We ran r2SCAN+D4 on Zn substituting for In (next to 1 As and 3 Sb) in InAl2As2Sb (P3m1) (1 in 8) and found that its substitution energy is -0.5 eV.